With r²SCAN, we obtain for Pd5Cu2In (P4/mmm) an E$_f$ of -0.3 eV per atom. With r²SCAN, we obtain for Ni$_6$PtSb (No. 225) a cell volume per atom of 12 Å3/atom. With r²SCAN, we obtain for Sm2GeSi (Amm2) a cell volume per atom of 24 Å3/atom. Calculations on Eu$_6$Cl$_3$F$_{11}$ (No. 6) with r²SCAN yield an E$_f$ of -3.9 eV per atom. With HSE06, we obtain for In$_2$TeSe (No. 160) a net magnetic moment μ of 0.0 μ_B/atom. With r²SCAN, we obtain for Ni$_7$Ga$_4$Si$_3$ (No. 146) a shear modulus μ of 44 GPa and a modulus of elasticity of 123 GPa. With r2SCAN+rVV10, we obtain for Fr$_2$SrF$_4$(101) surface (No. 55) a specific surface energy of 0.3 J m⁻². With r2SCAN, with faces that a learned potential relaxed and DFT didn't, we obtain for ZrRe$_{24}$Ga$_4$ (No. 217) (face: (1 0 0)) a nanoparticle formation energy ΔE$_f$ at a size of 5 nm, using slab models relaxed only with a machine-learned interatomic potential of 0.344 eV per atom. Calculations on NdRuSi$_2$(001) surface (No. 11) with r²SCAN yield a work function φ of 4.4 eV. Calculations on W7Re2B4C7 (P3m1) with r²SCAN yield a K$_0$ of 390 GPa. With r²SCAN, we obtain for RhIrGe$_2$ (No. 31) a net magnetic moment μ of 0.0 μ_B/atom. With r²SCAN, we obtain for AlNbO$_3$(10-10) surface (No. 187) (remark: may be polar) a specific surface energy of 2.2 J m⁻².